Simulation summary

r2SCAN meta-GGA gives an O atom (bonded to 2 In, 1 Ga and 1 Zn; 3.08 Å from the defect) at an O vacancy (charge +2; the missing O was bonded to 2 In and 2 Zn; nearest metals Zn at 2.2 Å, In at 2.4 Å, In at 2.4 Å, Ga at 3.0 Å and Zn at 3.5 Å) in non-crystalline InGaZnO₄ (remark: such values missed their lab check; a learned potential made the glass; includes a lasting rearrangement of the glass) a ¹⁷O quadrupolar coupling constant C_Q of 2.99 MHz and a η (EFG) of 0.73.